W2CaSrO8 (I-4) by PBE0 => Eg^PBE0 6.65 eV
SiP4O12 (Pbcn) by PBE0 => Eg^PBE0 8.41 eV
HgP2 (P-3m1) by PBE0 => Eg^PBE0 0.63 eV